the gas-phase dissociative electron attachment e⁻ + MgCl(SMe) → Mg(SMe)⁻ + Cl / r²SCAN-D4//ωB97X-D3(BJ) (remark: not checked against measurements) / thermochemical threshold at 0 K 3.49 eV
gas-phase dissociative electron attachment e⁻ + SiCpMe → SiCp⁻ (rearranged) + CH3 / ωB97M-V//ωB97X-D3(BJ) (remark: not checked against measurements; a ground state's spin is unsure) / thermochemical threshold at 0 K 2.35 eV
gas-phase dissociative electron attachment e⁻ + SeMe(CF3) → Se(CF3) + CH3⁻ / CCSD(T)//ωB97X-D3(BJ) (remark: not checked against measurements) / thermochemical threshold at 0 K 2.75 eV
dipolar dissociation (DD) channel e⁻ + SiCl3(NCO) → Cl⁻ + [SiCl2(NCO)]⁺ + e⁻ (gas phase) / CCSD(T)//ωB97X-D3(BJ) (remark: not checked against measurements) / thermochemical threshold at 0 K 8.87 eV
the gas-phase dissociative ionization e⁻ + Ge(allyl)Cl3 → GeCl3⁺ + allyl + 2 e⁻ / PBE0-D3(BJ)//ωB97X-D3(BJ) (remark: not checked against measurements) / thermochemical threshold at 0 K 11.07 eV
gas-phase dissociative ionization e⁻ + ReMe4 → ReMe3 + CH3⁺ + 2 e⁻ / CCSD(T)//ωB97X-D3(BJ) (remark: not checked against measurements) / thermochemical threshold at 0 K 12.46 eV
dipolar dissociation (DD) channel e⁻ + CH2FCH2 → F⁻ + [C2H4]⁺ + e⁻ (gas phase), parent molecule: 2-fluoroethyl radical / ωB97M-V//ωB97X-D3(BJ) (remark: not checked against measurements) / thermochemical threshold at 0 K 8.92 eV
gas-phase dissociative electron attachment e⁻ + NHiPr → NiPr⁻ + H, parent molecule: isopropylaminyl radical / B2GP-PLYP-D3(BJ)//ωB97X-D3(BJ) (remark: not checked against measurements) / thermochemical threshold at 0 K 3.32 eV
gas-phase dissociative ionization e⁻ + SiMe3(O2CH) → SiMe2(O2CH)⁺ + CH3 + 2 e⁻ / PBE0-D3(BJ)//ωB97X-D3(BJ) (remark: not checked against measurements) / thermochemical threshold at 0 K 9.57 eV
the gas-phase ion-pair formation e⁻ + In(MeCp)Me → InMe⁺ + MeCp⁻ + e⁻ / PBE0-D3(BJ)//ωB97X-D3(BJ) (remark: not checked against measurements) / thermochemical threshold at 0 K 6.86 eV
dissociative (e,2e) reaction of gas-phase PbH3 leading to neutral PbH2 and the H⁺ ion / r²SCAN-D4//ωB97X-D3(BJ) (remark: not checked against measurements) / thermochemical threshold at 0 K 15.04 eV
gas-phase dissociative electron attachment e⁻ + ZnEt(OEt) → ZnEt + OEt⁻ / B2GP-PLYP-D3(BJ)//ωB97X-D3(BJ) (remark: not checked against measurements) / thermochemical threshold at 0 K 2.07 eV
the gas-phase dissociative electron attachment e⁻ + Cu(nacnac)(CO) → Cu(CO)⁻ (as loosely held pieces) + nacnac, nacnac: N,N'-dimethyl-2,4-pentanediiminato / r²SCAN-D4//ωB97X-D3(BJ) (remark: not checked against measurements; a ground state's spin is unsure) / thermochemical threshold at 0 K 4.15 eV
gas-phase dissociative electron attachment e⁻ + RuCpEt(CO)2 → RuCpEt(CO)⁻ (rearranged) + CO / B2GP-PLYP-D3(BJ)//ωB97X-D3(BJ) (remark: not checked against measurements) / thermochemical threshold at 0 K 0.99 eV
reaction CHFI(g) + e⁻ → CFI(g) + H⁻(g) / CCSD(T)//ωB97X-D3(BJ) (remark: not checked against measurements) / thermochemical threshold at 0 K 2.58 eV
the gas-phase dissociative electron attachment e⁻ + Nb(NMe2)3 → Nb(NMe2)2⁻ + NMe2 / B2GP-PLYP-D3(BJ)//ωB97X-D3(BJ) (remark: not checked against measurements; spin-contaminated) / thermochemical threshold at 0 K 3.34 eV